At the DFT-r2SCAN level, Pt2Si [P-62m] (+3.6% uniaxial strain along [0001]) shows a density of states within about 0.2 eV of the Fermi energy of 0.206 states/eV per atom, an energy difference ΔE with respect to the unstrained lattice of 7.178 meV/atom and a longitudinal stress in uniaxial tension (+) or compression (−) of 4.208 GPa. At the DFT-PBE level, Sr2TiRuO6 [I4/m] (-1.2% biaxial strain in the (001) plane) shows a density of states within about 0.2 eV of the Fermi energy of 0.235 states/eV per atom, a spin polarization near the Fermi level of -88.53 %, a largest single-site spin moment (m_max) of 1.056 Bohr magnetons, an energy difference ΔE with respect to the unstrained lattice of 3.722 meV/atom and a half-trace of the in-plane stress tensor (compression negative) of -3.837 GPa. According to DFT-PBE, φ-AgIn2 [I4/mcm] (+1.6% biaxial strain in the (001) plane) (remark: doubtful: the k-mesh, or the interpolation on it, may be too coarse) has a density of states within about 0.2 eV of the Fermi energy of 0.439 states/eV per atom, an energy difference ΔE with respect to the unstrained lattice of 2.437 meV/atom and a half-trace of the in-plane stress tensor (compression negative) of 0.854 GPa. At the DFT (LDA) level, Cu2SeI2 [No. 47] (on the lattice of Cu2SeBr2) shows a density of states within about 0.2 eV of the Fermi energy of 0.784 states/eV per atom. According to DFT (LDA), Ga3RuC4 [No. 71] has a density of states within about 0.2 eV of the Fermi energy of 0.176 states/eV per atom. At the DFT-PBE level, Ag2CuSn [Pmm2] (+2% uniaxial strain along [010], other dimensions held) shows a density of states within about 0.2 eV of the Fermi energy of 0.278 states/eV per atom, an energy difference ΔE with respect to the unstrained lattice of 2.640 meV/atom and a longitudinal stress in uniaxial tension (+) or compression (−) of 1.947 GPa. At the DFT-PBE level, CaPbRu2O6 [I-42m] shows a density of states within about 0.2 eV of the Fermi energy of 0.569 states/eV per atom, a spin polarization near the Fermi level of -39.00 % and a largest single-site spin moment (m_max) of 1.186 Bohr magnetons. According to revTPSS, LuB6 [No. 221] has a density of states within about 0.2 eV of the Fermi energy of 0.112 states/eV per atom. At the DFT-PBEsol level, Fe7Co [P2/m] shows a density of states within about 0.2 eV of the Fermi energy of 0.895 states/eV per atom, a spin polarization near the Fermi level of 27.05 % and a largest single-site spin moment (m_max) of 2.361 Bohr magnetons. At the DFT-r2SCAN level, CaCuAlSb2 [No. 156] (+0.75% biaxial strain in the (0001) plane) shows a density of states within about 0.2 eV of the Fermi energy of 0.063 states/eV per atom. At the DFT-r2SCAN level, ordered Hf0.8Ti0.2N [No. 139] (+0.5% biaxial strain in the (001) plane) shows a density of states within about 0.2 eV of the Fermi energy of 0.341 states/eV per atom, an energy difference ΔE with respect to the unstrained lattice of 1.066 meV/atom and a half-trace of the in-plane stress tensor (compression negative) of 3.180 GPa. According to DFT (LDA), Hf2Ni [I4/mcm] has a density of states within about 0.2 eV of the Fermi energy of 0.972 states/eV per atom. According to DFT-PBEsol, Ag2InSn [No. 65] (+2% biaxial strain in the (010) plane) (remark: doubtful) has a density of states within about 0.2 eV of the Fermi energy of 0.334 states/eV per atom. According to DFT-PBE, ZrIr4In [No. 216] has a density of states within about 0.2 eV of the Fermi energy of 0.752 states/eV per atom. According to DFT (LDA), PtMn2 [No. 71] (on the lattice of PtNi2) has a density of states within about 0.2 eV of the Fermi energy of 1.474 states/eV per atom, an average band velocity magnitude at E_F of 2.767 10⁵ m/s and a largest single-site spin moment (m_max) of 0.000 Bohr magnetons. At the DFT-PBEsol level, Sc2InHf2N5 [No. 166] (at 12 GPa) shows a density of states within about 0.2 eV of the Fermi energy of 0.051 states/eV per atom. According to optB88-vdW, ordered Hf0.5Zr0.25Ti0.25N [No. 10] (+2% biaxial strain in the (001) plane, other dimensions held) has a density of states within about 0.2 eV of the Fermi energy of 0.409 states/eV per atom. According to DFT-r2SCAN, HfTaNb2C4 [No. 65] (at 3 GPa) has a density of states within about 0.2 eV of the Fermi energy of 0.308 states/eV per atom. At the DFT-r2SCAN level, SiSn [Cm] (+1.5% biaxial strain in the (001) plane) (remark: doubtful: the average over energy may be far from the value at the Fermi level itself, and can even change the other way) shows a density of states within about 0.2 eV of the Fermi energy of 0.032 states/eV per atom. At the SCAN level, ordered Hf0.5Ti0.5Ge [No. 166] shows a density of states within about 0.2 eV of the Fermi energy of 0.232 states/eV per atom and an average band velocity magnitude at E_F of 4.318 10⁵ m/s. According to DFT (LDA), BiTaSe4 [P2/m] has a density of states within about 0.2 eV of the Fermi energy of 0.168 states/eV per atom. At the GFN1-xTB (tight binding) level, Si2CGe [No. 156] shows a density of states within about 0.2 eV of the Fermi energy of 0.158 states/eV per atom and an average band velocity magnitude at E_F of 2.897 10⁵ m/s. According to DFT (LDA), W2In2PSi [Amm2] has a density of states within about 0.2 eV of the Fermi energy of 0.463 states/eV per atom. According to DFT (LDA), PbSi3 [No. 42] (remark: doubtful) has a density of states within about 0.2 eV of the Fermi energy of 0.076 states/eV per atom.